First-principles data

compound, symmetry, system, functional, result
TaCo2Ni, R-3m, -, r²SCAN, density of electronic states g(E) within roughly 0.4 eV on either side of the Fermi level 0.511 states/eV per atom; spin polarization ratio near the Fermi energy -43.40 %; maximum site-projected spin moment 0.678 μ_B
PtNiGeSi (100) surface, "Pmn21, no. 31", 5.3 Å thick, GGA-PBE, specific surface energy 1.30 J m⁻²